{"formula": "niobium nickel silicide Nb2NiSi2", "sg": "#127", "case": "(221) surface plane, spin-paired calculation", "xc": "r2SCAN", "E_surf [J/m2]": 2.01}